Crystal, Symmetry, Functional, Remark, ΔE_mix vs. P63/mmc Li and P63/mmc Zn [meV per atom]
LiZn, Cmmm, WC, doubtful: it includes the strain energy of another functional's geometry, -189.5